- Ge2SiN4 (R3m): DFT-LDA calculated largest spacing between adjacent energy levels near the Fermi level 1.870 eV, calculated HOMO-LUMO energy gap ΔE_HL 1.870 eV
- Ru2CoNi2Al3 (R3m, No. 160), (11-20) slab, 4.1 Å thick film: r²SCAN work function 4.78 eV
- GeSiO4 (Pc, No. 7): MACE-MPA-0 (machine-learned potential) cell volume per atom 16.3 Å³ per atom
- Ti2Ir3Sn2 (R3m, No. 160), (11-20) slab, 6.6 Å thick film: r²SCAN density of states within about 0.2 eV of the Fermi energy 0.496 states/eV per atom
- CdZn3S2Te2 (R3m, No. 160): DFT-LDA calculated HOMO-LUMO energy gap ΔE_HL 0.000 eV
- Mg2LaSi2 (I4/mmm, No. 139), point defect La_{Mg}^{0}, supercell of 25 atoms: HSE density of states within about 0.4 eV of the Fermi energy 0.377 states/eV per atom
- FeCo2PdB4 (P-1): r²SCAN (remark: doubtful: it includes the strain energy of another functional's geometry) formation enthalpy -0.11 eV/atom
- AuCu3In (Imma, No. 74): PET-MAD-S 1.6 (machine-learned potential) G_H 37.17 GPa, Hill Young's modulus E_H 100.7 GPa, ν_VRH 0.355, v_L (polycrystal) 3.811 km/s, aggregate shear-wave velocity V_S 1.809 km/s, Debye temperature from elastic constants 247.4 K
- Zr2TiN (Immm), (010) surface, 6.1 Å film: HSE density of states within about 0.2 eV of the Fermi energy 0.534 states/eV per atom
- LaPdAuAg (R3m, No. 160): PET-OMat-S (machine-learned potential) (remark: without LO-TO splitting) highest Γ-point phonon frequency 156 cm^-1
- UIr3 (Pm-3m): r²SCAN calculated band gap 0.00 eV; vs experiment: band gap 0 eV (AuCu3 type, a metal, no gap)
- YNbO4 (yttrium niobate) (P2/c, No. 13), point defect Ta_{Nb}, sublattice concentration 1/4: HSE calculated largest spacing between adjacent energy levels near the Fermi level 5.057 eV, calculated HOMO-LUMO energy gap ΔE_HL 5.057 eV; vs experiment: undoped YNbO4 (C2/c): optical gap 4.4 eV (luminescence excitation spectrum)
- AuTeH (P-1): rVV10 density of states within about 0.4 eV of the Fermi energy 0.135 states/eV per atom
- MnCu3Fe6Al6 (C2, No. 5): GGA-PBEsol density of states within about 0.4 eV of the Fermi energy 0.986 states/eV per atom, spin polarization around the Fermi energy -3.06 %, maximum site-projected spin moment 1.944 Bohr magnetons, energy of mixing ΔE_mix (reference states: Mn2Fe3Al3 and Cu2Fe3Al3, both in space group Immm) 29.29 meV/atom
- HfTiN (C2/m), (001) surface, 19.4 Å film: HSE density of states within about 0.2 eV of the Fermi energy 0.525 states/eV per atom
- rock-salt gallium telluride, (1 1 0) slab, 10.2 Å thick film: HSE12s density of states within about 0.2 eV of the Fermi energy 0.355 states/eV per atom
- Sc2InSe (P63/mmc, No. 194), (11-20) slab, 9.1 Å thick film: BEEF-vdW (remark: doubtful: it includes the strain energy of another functional's geometry) γ_surf 0.96 J/m^2
- Na4TlI5 (Immm, No. 71): MS-B86bl (remark: doubtful: it includes the strain energy of another functional's geometry) formation enthalpy -1.18 eV/atom
- HfTiMoNi (P4mm, No. 99), (1 1 0) slab, 11.2 Å thick film: rev-vdW-DF2 (remark: doubtful: it includes the strain energy of another functional's geometry) γ_surf 2.32 J/m^2
- AlB2P2As (C2, No. 5), point defect N_{P} (next to 2 Al and 2 B), sublattice concentration 1/12: HSE substitution energy E_sub 0.54 eV
- NiIn6 (P4/mmm, No. 123), point defect Cd_{In} (site 3 of 3), sublattice concentration 1/24: r²SCAN (remark: doubtful: the cells may differ in a second way, such as a distortion that only some of them made, so their differences needn't come from the stated change) substitution energy E_sub 0.05 eV
- CrN2 (chromium dinitride) (P-6m2, No. 187), point defect V_{Cr}^{0}, supercell of 36 atoms: HSE calculated HOMO-LUMO energy gap ΔE_HL 0.000 eV
- Tl2HSBr (P21/m, No. 11): GGA-PBEsol (remark: without LO-TO splitting) highest Γ-point phonon frequency 2481 cm^-1
- In3Ga4AlAs8 (Amm2, No. 38), point defect V_{Ga}^{0}, 32-atom supercell, elemental reference states: HSE (remark: doubtful: it includes the strain energy of another functional's geometry) ΔE_f 4.12 eV
- CoNiAs (F-43m, No. 216), (1 1 0) slab, 9.5 Å thick film: HSE03 (remark: doubtful: it includes the strain energy of another functional's geometry) γ_surf 1.35 J/m^2
- AgSnSb (F-43m), (110) surface, 7.1 Å film: HISS calculated band gap 0.21 eV
- CuI (copper(I) iodide) (P-3m1, No. 164), isolated sheet, 3 layers thick: SCAN harmonic mean of the directional hole effective masses 0.586 m_e
- AsP, sheet: GGA-PBEsol electron affinity (EA) 4.05 eV
- D88 Zr5Si3, point defect Ga_{Si}, sublattice concentration 1/12: DFT-LDA density of states within about 0.4 eV of the Fermi energy 0.539 states/eV per atom
- Hf2ZrNbN4 (P4/mmm, No. 123), point defect V_{Nb}^{0}, 32-atom supercell, elemental reference states: OFR2 (remark: doubtful: it includes the strain energy of another functional's geometry) ΔE_f 0.59 eV
- In2Ga2P3As (P1, No. 1), point defect Ga_{In}^{0} (site 1 of 4), 32-atom supercell, elemental reference states: r²SCAN ΔE_f -0.25 eV
- In3PAsSb (P-4m2, No. 115): GGA-PBEsol calculated HOMO-LUMO energy gap ΔE_HL 0.000 eV